DFT results

Calculations on MgZnO2, Pmc2₁ phase, with 6.25% of Zn replaced by Zr (1.3 × 10^21 cm^-3) (ordered alloy supercell, periodic charge-neutral doping, pristine r2SCAN lattice constants, SOC not included) with HSE06 on r2SCAN geometries (remark: not checked against measurements) yield an average energy above the valence band maximum of the Zr d level in the conduction band of 6.86 eV, an E_min − E_VBM for the Zr d level in the conduction band of 6.44 eV, an upper edge of the zirconium d resonance in the conduction band with respect to the valence-band maximum of 7.41 eV, a filling factor of the Zr d level inside the conduction band (CB) of 0.0 % and a projection of the conduction-band Zr d level onto the Zr atom of 51 %.